First-principles data

With rMS-RPBEl, we obtain for trigonal BaCa$_{2}$ScTi$_{2}$O$_{9}$ in P$\bar{3}$m1 (remark: doubtful: the cell and its end members may not have kept one structure) a mixing enthalpy with respect to P$\bar{3}$m1 Ba$_{3}$ScTi$_{2}$O$_{9}$ and P$\bar{3}$m1 Ca$_{3}$ScTi$_{2}$O$_{9}$ of 10.07 meV per atom.